Q: What does MACE-MPA-0 (machine-learned potential) give for Ba3Bi4O9 (space group No. 155)?
A: The E_f is -1.91 eV atom⁻¹.

Task: estimate the PET-OMat-S (machine-learned potential) result for ZrTiCu4In2 (space group P4/mmm).
Answer: lowest optical-branch frequency at the BZ center (negative for an imaginary mode) 52.83 cm⁻¹

Task: estimate the N12 result for TaMo3 (space group No. 129).
Answer: theoretical bandgap energy 0.00 eV

Task: estimate the HSE12 result for CuInSn (space group No. 129) (remark: doubtful: it includes the strain energy of another functional's geometry).
Answer: relative energy E_rel (reference: F-43m structure) 13.35 meV/atom

Task: estimate the PET-MAD-S 1.6 (machine-learned potential) result for ordered Mg0.25Cd0.5Hg0.25S (space group No. 6) (uniaxial [001] strain of -2.4%).
Answer: volume per atom 24.7 Å3/atom

Task: estimate the HSE result for Pb2STe (space group R-3m).
Answer: theoretical minimum direct energy gap 0.954 eV

Task: estimate the HSE result for Y2LuAuZn2 (space group P-3m1).
Answer: volume per atom 22.7 Å3/atom

Task: estimate the HISS result for Ti2Mg (space group No. 139).
Answer: volume per atom 18.7 Å3/atom

Task: estimate the GGA-PBEsol result for Pt2CuSi (space group No. 123).
Answer: bulk elastic modulus 210 GPa

Q: What does r²SCAN give for ordered K0.5Na0.5TaO3 (space group No. 225) (-4.5% isotropic strain within the (001) plane)?
A: The volume per atom is 11.6 Å3/atom.

Task: estimate the HSE result for ordered PbS0.8Te0.2 (space group No. 166) (+1% isotropic strain within the (11-20) plane).
Answer: unit-cell parameter a 4.319 Å, lattice parameter c 53.14 Å, calculated density 7.561 g cm⁻³, nearest-neighbor distance averaged over all atoms 3.017 Å, shortest Te–neighbor distance in the first coordination shell 3.216 Å and maximum distance from Te to its first-shell neighbors 3.223 Å

Task: estimate the PET-MAD-S 1.6 (machine-learned potential) result for CdGaSbS (space group No. 160) (-1.6% isotropic strain within the (11-20) plane).
Answer: volume per atom 26.6 Å3/atom

Q: What does rVV10 give for Cu2TeBr6 (space group No. 148) (uniaxial [1-100] strain of +2.4%)?
A: The lowest optical-branch frequency at the BZ center (negative for an imaginary mode) is 41.60 cm⁻¹.

Q: What does rVV10 give for YTiBr6 (space group No. 146)?
A: The E_f is -1.83 eV atom⁻¹.

Q: What does r²SCAN give for Al2B3N5 (space group No. 160) (under 5 GPa pressure)?
A: The theoretical minimum direct energy gap is 4.374 eV.

Q: What does PBEsol+DMFT give for Ti3PbB (space group No. 221) (using the Ti3GaB cell parameters)?
A: The maximum PM-phase persistent d-shell moment is 0.186 Bohr magnetons, the highest instantaneous on-site magnetic moment of the d electrons is 1.629 Bohr magnetons and the quasiparticle mass enhancement is 1.249.

Task: estimate the GGA-PBEsol result for ordered SrZn0.5Cd0.5OSe (space group No. 8).
Answer: bulk elastic modulus 58 GPa

Q: What does GGA-PBEsol give for KHBr2 (space group P63/mmc)?
A: The orientationally averaged electronic relative permittivity εr,∞ is 2.407, the zero-frequency electronic refractive index (directional average) is 1.551 and the double refraction (ne − no) is 0.268.

Q: What does BLYP give for Y2CO (space group No. 166)?
A: The volume per atom is 16.0 Å3/atom.

Q: What does TASK give for Ta2MoO8 (space group Cmm2)?
A: The harmonic average of the effective mass of holes over crystal directions is 2.317 m_0.

Q: What does evGW0@PBEsol give for K3Ta2PO9 (space group No. 164)?
A: The theoretical minimum direct energy gap is 4.476 eV.

Task: estimate the PET-OMat-S (machine-learned potential) result for Ag2CdSiS4 (space group No. 121).
Answer: lowest optical-branch frequency at the BZ center (negative for an imaginary mode) 39.37 cm⁻¹, lattice thermal conductivity at room temperature, averaged over x, y and z 0.647 W m-1 K-1, κL (⊥ c, 300 K) 0.682 W m-1 K-1, c-axis phonon thermal conductivity κph at room temperature 0.576 W m-1 K-1 and isotopically pure lattice thermal conductivity κ_pure at room temperature, averaged over x, y and z 0.648 W m-1 K-1

Q: What does LDA give for ordered Al0.5In0.5P0.25As0.25Sb0.5 (space group No. 42)?
A: The volume per atom is 27.0 Å3/atom.

Q: What does r²SCAN give for ScTiNi2 (space group No. 123)?
A: The E_f is -0.43 eV atom⁻¹.